Ru-Zr compound RuZr, slab model of the (110) surface, approximately 11 Å thick, with Mo on the outermost Ru sites by DFT (PBEsol) => work function 4.5 eV
FeB-type NiY(010) slab, 10.3 Å thick by DFT (PBE) => work function 3.3 eV
hexagonal tantalum tungsten nitride (TaW2N3) in P-6m2, No. 187, (11-20) surface plane, 4.4 Å thick by r²SCAN+SOC => work function 4.2 eV
orthorhombic zirconium arsenide (ZrAs2) in Pnma, No. 62, (001) surface plane, 13.5 Å thick by DFT (PBEsol) => work function 4.3 eV
Bi, slab model of the (11-20) surface, approximately 14 Å thick, with Sn on the outermost Bi sites by DFT (PBE) => work function 4.1 eV
SnAsSe3, In substituting for Sn in a sheet, 1 in 6 by DFT (PBE) => work function 4.9 eV
PdTa2S3Se3 in Cm, sheet, 1 layer by r2SCAN meta-GGA (remark: doubtful) => work function 5.4 eV
Pt-Cu compound PtCu4, slab model of the (001) surface, approximately 13 Å thick, {110} in cubic notation, with gold replacing the outermost copper by DFT (PBE) => work function 5.0 eV
ReSTe in F-43m, (001) surface, 10.0 Å film by DFT (PBEsol) => work function 4.7 eV
orthorhombic Fe-Co-Ni compound Fe2CoNi(001) slab in Cmcm, No. 63, 8.2 Å thick by DFT (PBE) => work function 4.7 eV
monoclinic MoNbS3Se in Cm, No. 8, 2D sheet, 2L by PBE+D3(BJ) (remark: doubtful) => work function 6.0 eV
B11 AgZr(100) slab, 8.6 Å thick by DFT (PBEsol) => work function 3.5 eV